DFT results

Compound, Symmetry, Method, Electron density-of-states effective mass [mₑ], Density of states effective mass of holes mdh [mₑ], Minimum CB to CB+1 separation ΔE_min around the CBM [eV], Smallest principal value of the conduction-band effective mass tensor [mₑ], Effective electron mass mn* in the direction of largest mass [mₑ], Energy of the lowest opposite-spin conduction state above the conduction band minimum [eV]
orthorhombic CdAlSbTe, Pmn2_1, r2SCAN+rVV10, 0.11, 0.63, 0.22, 0.11, 0.12, 0.00
wolframite-type scandium tantalate, P2/c, r2SCAN+rVV10, 4.71, 7.31, 0.00, 2.09, 2.53, 0.00
Mg2GeO4, Fd-3m, r2SCAN+rVV10, 0.35, 7.95, 1.47, 0.36, 0.36, 0.00